LaAsO3 (space group R3m, #160) / r2SCAN+D3(BJ) (remark: doubtful: it relaxed to a cell whose proportions differ from the given one's by over 8%) / mean electron mass: 1.03 m_e
SrHfN2O8 (space group P-3, #147) / MGGAC (remark: doubtful) / mean electron mass: 3.13 m_e
C26H18N4Ni (space group Cmc21) / HSE06 / mean electron mass: 1.68 m_e
NbSI2 (space group C2, #5) / r2SCAN+D3(BJ) (remark: doubtful) / mean electron mass: 0.57 m_e
Mg3N2 (space group P-3m1), -3% biaxial strain in the (11-20) plane / HSE06 / mean electron mass: 0.22 m_e
Ag6AsPS8 (space group Pm, #6) / PBEsol / mean electron mass: 0.16 m_e
SnClF3 (space group Cmcm, #63), at p = 3 GPa / r2SCAN+D3(BJ) / mean electron mass: 0.52 m_e
BaSiO3 (space group R-3m), +1.5% biaxial strain in the (0001) plane, other dimensions held / PBEsol / mean electron mass: 0.40 m_e
C14H8S2 (space group P21/c, #14) / PBEsol+D3(BJ) (remark: doubtful) / mean electron mass: 2.38 m_e
Al6Te2Se3S (space group P3m1), +2% biaxial strain in the (0001) plane, other dimensions held / GLLB-SC / mean electron mass: 0.50 m_e
SrO2 (strontium peroxide) (space group C2/c, #15) / M06-SX (remark: doubtful: the differences between the cells may be largely numerical noise or rounding) / mean electron mass: 0.89 m_e
ZnSnSe3 (space group R-3) / HLE17 / mean electron mass: 0.10 m_e